[PBE0-D3(BJ)/SMD//B3LYP-D4] aqueous-phase scission of the hafnium–oxygen bond in Hf(OH)3-OHf(OH)3 (a molecular model for HfO2) by HCl, 3 further explicit waters, etchant at 1 mol/L, its parts already together, a path on which the metal first binds the new group (remark: this method missed its lab check; the change with temperature is unreliable; the metal has fewer neighbors than in many solids, so may react far more easily than its film; the metal may hold too few waters; ωB97M-V's barriers on metals are below measured ones; forms with a further bridge, which can be much lower, were left out): log10 of the Eyring rate constant per bond (s⁻¹) at 80 °C and 1 M preassociated etchant = 5.3
[a collision-limit estimate on ωB97M(2)//PBE0-D3(BJ)] the gas-phase reaction YCp3(NHMe2) → YCp3 + HNMe2 (remark: not checked against measurements): log₁₀ of the upper-bound high-pressure-limit rate coefficient in s⁻¹ at 200 °C = 9.9, log₁₀ of the upper-bound high-pressure-limit rate coefficient in s⁻¹ at 300 °C = 11.4, log₁₀ of the upper-bound high-pressure-limit rate coefficient in s⁻¹ at 400 °C = 12.3
[B3LYP-D4/C-PCM] first intermediate in the aqueous cleavage of the Si-Si bond of Si(OH)F-Si on an edge of a ten-atom cage cut from silicon and capped with H, as on a (100) face (a cluster model of silicon) by F⁻, 3 further explicit waters, etchant at 1 mol/L, associative path; at this point: adduct: d(Si–Si) for the bond to the leaving group = 2.362 angstrom
[r²SCAN+rVV10] NH2-covered α-cristobalite SiO2(101) (coverage 4.9 nm⁻²), reaction N-H* + ZrCl4 → N-ZrCl3* + HCl (first ligand exchange), 1.63 nm² cell (remark: not checked against measurements; the surface is metastable, as it has a lower form): binding energy of the reactant to the surface (negative if bound) = -1.71 eV, net energy change from isolated reactants to isolated products = -0.30 eV, reaction energy ΔE from non-interacting reactants to adsorbed products, desorption not included = -0.63 eV, ΔE_des (gaseous product) = 0.32 eV